Calculated properties

β-Ga2O3 (C2/m) with As on 4.17% of the Ga sites (1.6×10²¹ cm⁻³), periodic array of neutral dopants, site beside 6 O, at the undoped r2SCAN lattice, site symmetry m, no spin-orbit coupling by DFT-r2SCAN (remark: not checked against measurements; another form is close in energy, and other methods may prefer it; one dopant per cell can't show mixed charge states) => number of delocalized host-band carriers per dopant atom 0.00
pristine β-Si$_{3}$N$_{4}$(0001), C atom (bonded to 2 H and C, and to Si of the surface) of intact adsorbed GaEt3, θ = 0.67 nm⁻² by r2SCAN on r2SCAN+rVV10 geometries (remark: the surface is metastable, as it has a lower form; partly dissociated, with a bond stretched by over 18%; at best metastable, as a reacted form is lower) => Bader charge on C in the ground state -0.71 e, QTAIM charge of C in the presence of the core hole, including the hole's charge -1.42 e, extra electrons in the adsorbate's Bader volumes with the core hole relative to the ground state (overestimate of charge transfer) 0.25
4H-SiC (space group P63mc), Ga on Si's site next to Mg on Si's site, 4H polytype, charge -1, spin 1, on the hexagonal site of Si and the quasi-cubic site of Si, about C1 symmetry, nucleus: Mg with 4 C at 2.06 to 2.16 Å, part of the defect, 2.11 Å from the atom with the most spin by DFT-HSE06 (remark: the ground state is unsure) => ²⁵Mg quadrupolar coupling constant C$_{Q}$ -13.9 MHz, η 0.43, spin-up minus spin-down electron count in the atom's Voronoi cell 0.108 electrons, N$_{s}$↑ − N$_{s}$↓ in the atom's PAW sphere -0.004 electrons, N$_{p}$↑ − N$_{p}$↓ in the atom's PAW sphere 0.036 electrons, d contribution to the site's PAW-sphere spin magnetisation 0.013 electrons
amorphous In-Zn oxide (In:Zn = 1:3), O atom (bonded to 1 In and 3 Zn; 3.37 Å from the defect) at an O vacancy (charge 0; the missing O was bonded to 1 In and 3 Zn; nearest metals Zn at 1.5 Å, Zn at 1.5 Å, In at 2.1 Å, Zn at 2.5 Å and Zn at 3.0 Å) by DFT-r2SCAN (remark: such values missed their lab check; a learned potential made the glass; it may ionize in a larger cell) => electric quadrupole coupling constant C_Q of the O-17 nucleus -1.38 MHz, quadrupole asymmetry parameter η 0.89
OsAl (space group Pm-3m), P trapped at a vacancy of Os by PBEsol on rescaled r2SCAN geometries (remark: not checked against measurements) => log10 of the vacancy concentration per host atom required to trap 50% of the P at 100 °C -68.1, log10 of the vacancy concentration per host atom required to trap 50% of the P at 400 °C -38.4, log10 of the vacancy concentration per host atom required to trap 50% of the P at 800 °C -24.6
non-crystalline In-Ga oxide of metal composition In:Ga = 1:2, O atom (bonded to 3 Ga at 1.83 to 1.93 Å), defect-free quenched configuration #5 by LAK on r2SCAN geometries (remark: such values missed their lab check; a learned potential made the glass) => electric quadrupole coupling constant C_Q of the O-17 nucleus 5.97 MHz
Al(C$_{2}$H$_{5}$)$_{3}$ on C$_{2}$H$_{5}$-covered, Al-terminated Al$_{3}$Ti(110) (C$_{2}$H$_{5}$ coverage 5.0 nm⁻²), periodic surface cell of 1.4 square nanometres by rev-vdW-DF2 (remark: it may split as it lands) => adsorbate Al–C bond length 1.98 Å, C–C bond length in the adsorbate 1.54 Å
cubic boron arsenide (space group F-43m), Ca dopant on a B site (CaB), μ$_{i}$ = μ$_{i}$(pure element) for every species by rev-vdW-DF2 with HSE06 band edges (remark: not converged with the cell's size; not checked against measurements) => formation energy (E$_{F}$ = E$_{g}$/2) 4.18 eV, favoured charge state with the Fermi energy at the middle of the band gap -1 e
W (space group Im-3m), Hf migration by the vacancy mechanism, on W's site, paired with a vacancy of W by PBEsol on r2SCAN geometries (remark: the same calculation in r2SCAN missed its lab check on differences between solutes) => activation energy of diffusion with equilibrium vacancies 5.13 eV, extrinsic diffusion activation energy (fixed vacancy concentration) 1.71 eV
CH$_{3}$OH* → CH$_{2}$OH* + H* on Rh(111) with 1.3 hfac ligands per nm² preadsorbed, 1.57 nm² cell, hfac: hexafluoroacetylacetonate by RPBE//rev-vdW-DF2 (remark: any barrier to entering the layer is left out) => transition-state level on the energy profile, with the gas-phase reactant as zero 0.61 eV
zinc-blende InP (space group F-43m), Mg on In's site next to P on In's site, charge -1, C1 symmetry, local vibrational mode: the 13th highest of 14 found about its light atoms, in a phonon gap by DFT-r2SCAN (remark: its lab check passed, but had no case like this; further local modes may be missing) => harmonic vibrational frequency 202 cm⁻¹, harmonic mode frequency ω (defect Mg as ²⁶Mg instead of ²⁴Mg) 199 cm⁻¹
W diffusion along the Σ7 (321)[-111] symmetric tilt grain boundary in fcc Ir by DFT-r2SCAN (remark: this method missed its lab check) => relative energy of substitutional W, referenced to the most stable W state there 0.00 eV, substitutional tungsten–iridium vacancy pair energy relative to the most stable tungsten state there 1.35 eV